According to r2SCAN, CrLaF<sub>6</sub> (Fm-3m, #225) (remark: doubtful) has an electron effective mass m* of 1.98 m0. At the PBEsol level, the (0001) face of D019 AlLa<sub>3</sub> (10.7 Å thick) shows a surface energy per unit area of 0.91 J/m². At the WC level, W<sub>Cr</sub> in CrPO<sub>5</sub> (Cc, #9) (substitution level 1/4) (remark: doubtful) shows a calculated widest DOS gap near the Fermi level E<sub>F</sub> of 0.541 eV. At the HSE06 level, neutral Mg<sub>Ag</sub> in AgMgCsS<sub>2</sub> (Cmme, #67) (30-atom cell, chemical potentials of the pure elements) (remark: doubtful: it includes the strain energy of another functional's geometry) shows an energy of formation of 0.64 eV. According to rVV10, neutral Mg<sub>i</sub> in ordered Mg<sub>1.5</sub>Cd<sub>0.5</sub>SnO<sub>3</sub> (Pm, #6) (simulation box of 24 atoms) has a calculated highest occupied to lowest unoccupied eigenvalue gap of 0.409 eV. At the optB88-vdW level, Pd<sub>6</sub>Sc<sub>3</sub>Lu<sub>2</sub>Y (Immm, #71) (remark: doubtful: it includes the strain energy of another functional's geometry) shows an enthalpy of mixing ΔH<sub>mix</sub> from the Fm-3m end members YScPd<sub>2</sub> and LuScPd<sub>2</sub> of 0.518 meV atom⁻¹. At the PET-OMat-S (machine-learned potential) level, Ir<sub>2</sub>SrAs<sub>2</sub> (I4/mmm, #139) shows a formation energy of -0.60 eV atom⁻¹. At the DD-r2SCANH level, B incorporated on the C sublattice (site 1 of 2) in orthorhombic NaLaC₂O₆ (Pmc2₁) (1/8 substitution) (remark: doubtful) shows a cell spin magnetic moment of 1 μB. According to r2SCAN, hexagonal GaYO<sub>3</sub> (P6<sub>3</sub>cm, #185) has a lattice parameter along the a axis of 6.052 Å and a unit cell dimension c of 11.62 Å. As measured, it has a = 6.065, c = 11.615 Å (hexagonal). At the r2SCAN+rVV10 level, Rh substituting for W in 2H-WS2 (P63/mmc) (1 in 8) (remark: doubtful: it includes the strain energy of another functional's geometry) shows an energy of substitution of 3.96 eV. According to HSE06, the (1 0 0) face of Ru<sub>2</sub>CeP<sub>2</sub> (I4/mmm, #139) (6.0 Å thick) has a calculated band gap of 0.00 eV. According to PBEsol, the (10-11) face of Ru<sub>5</sub>Cr<sub>8</sub> (R-3m, #166) (3.9 Å thick) has an E<sub>vac</sub> − E<sub>F</sub> of 4.58 eV. At the HSE06 level, Al<sub>2</sub>Ca<sub>3</sub>P<sub>4</sub> (C2/c, #15) shows a calculated widest DOS gap near the Fermi level E<sub>F</sub> of 1.939 eV and a calculated highest occupied to lowest unoccupied eigenvalue gap of 1.939 eV. According to r2SCAN, MgLaRhSi2 (F222) has a D(E) averaged from about 0.4 eV below to about 0.4 eV above E<sub>F</sub> of 0.461 states/eV per atom, a Hill shear modulus of 62.98 GPa, a VRH-averaged elastic modulus E of 158.3 GPa, a Poisson's ratio (Hill) of 0.257, a v<sub>L</sub> (polycrystal) of 5.824 km s⁻¹ and a transverse wave speed c<sub>T</sub> in a polycrystalline solid of 3.331 km s⁻¹. According to MACE-MPA-0 (machine-learned potential), the (100) surface of Ni4Au2Sn7 (C2/m) (19.7 Å film) has a surface energy per unit area of 0.72 J/m². According to r2SCAN+rVV10, the (0 1 0) face of CoZr<sub>2</sub>Ge<sub>2</sub> (C2/m, #12) (3.9 Å thick) has an E<sub>vac</sub> − E<sub>F</sub> of 4.39 eV.